Calculated properties

With DD-PBE0 on HSE06 geometries, we obtain for the fluorine–vacancy complex (F_{O}–v_{O}) in α-quartz GeO2 (space group P3_121) (charge 0, spin 1/2, about C1 symmetry, nucleus: Ge with 3 O at 1.78 to 1.79 Å, with the most spin) (remark: this charge is never the stable one) a ⁷³Ge quadrupolar coupling constant of 28.3 MHz and a site spin magnetisation (Voronoi-cell integration) of 0.321 electrons.
With HSE06 hybrid DFT, we obtain for Ge on Al's site next to a vacancy of N in wurtzite AlN (space group P63mc) (charge -3, spin 1/2, about Cs symmetry, nucleus: Ge with 3 Al at 2.34 to 2.37 Å, part of the defect and with the most spin) a ⁷³Ge quadrupolar coupling constant of -106 MHz, an electric field gradient asymmetry parameter of 0.12, a site spin magnetisation (Voronoi-cell integration) of 0.386 electrons, a spin-up minus spin-down s occupation in the atom's PAW sphere of 0.110 electrons, a PAW-sphere p spin population of the atom of 0.166 electrons and an atomic d spin population ρd (PAW sphere) of 0.003 electrons.